First-principles data

Na2Au2UTe4 (No. 12) was studied in r²SCAN+rVV10, where its Au quadrupolar coupling magnitude equals 94.3 MHz and its frequency of the uppermost Au NQR line equals 47.9 MHz.